Q: What does DFT-PBEsol give for Bi3SnHf2 in #115?
A: The electronic DOS in a window of about ±0.4 eV centered on the Fermi energy is 0.421 states/eV per atom and the frequency of the highest optical mode at Γ in the computed cell is 184.8 cm⁻¹.

Q: What does BLYP give for Sn5InNi6 in #155?
A: The electronic DOS in a window of about ±0.4 eV centered on the Fermi energy is 0.515 states/eV per atom.